Calculated properties

| Crystal | Space group | Case | Method | Remark | Energy released on relaxing charge state +1 from the equilibrium geometry of charge state 0 to its own [eV] | Energy released on relaxing charge state 0 from the equilibrium geometry of charge state +1 to its own [eV] |
|---|---|---|---|---|---|---|
| 4H-silicon carbide | P6<sub>3</sub>mc | (F<sub>C</sub> + V<sub>C</sub>) complex, on two quasi-cubic C lattice sites, total spin moment 0 μB in the +1 charge state and 1 μB in the 0 charge state, a metastable rather than ground state in the +1 charge state | DD-r2SCAN | such values missed their lab check | 0.69 | 0.64 |